DFT results

Formula, Symmetry, System, Functional, Remark, Result
AlGaN2, P3m1, P3m1 order with 38% unlike pairs, DFT (r2SCAN), -, crystal density 4.744 g cm⁻³; mean nearest-neighbour (NN) spacing 1.907 Å; lattice parameter a 3.146 Å; c-axis lattice parameter 20.38 Å
NiRh₅, "Cmmm, No. 65", -, HSEsol, -, atomic volume 13 Å³ per atom
Zn₂AuSr₂Sb₃, "P6₃/mmc, No. 194", at 0.5 gigapascals, DFT (PBEsol), -, lattice parameter a 4.579 Å; c-axis lattice parameter 23.55 Å; crystal density 6.743 g cm⁻³; mean nearest-neighbour (NN) spacing 2.851 Å
NaTaF₆ (sodium hexafluorotantalate), "Fm-3m, No. 225", "(111) biaxial strain, ε = +3%", DFT (PBEsol), -, total energy per atom referenced to zero strain 1.982 meV per atom; avg. in-plane stress (+ = tension) 0.594 GPa
SnZnLi₂S₄, "P-42c, No. 112", -, mBEEF, doubtful: it includes the strain energy of another functional's geometry, E_f -1.0 eV per atom
Sc₂MgGeO₆, "R3, No. 146", at the lattice parameters of MgSc₂HfO₆, hybrid DFT (HSE06), -, calculated minimum direct energy gap 5.508 eV
PdRuSi₄, "R-3m, No. 166", -, SCAN+rVV10, -, atomic volume 15 Å³ per atom
Mo₂AsN, "Pmm2, No. 25", -, DFT (LDA), -, average DOS within approximately ±0.4 eV of the Fermi level 0.620 states/eV per atom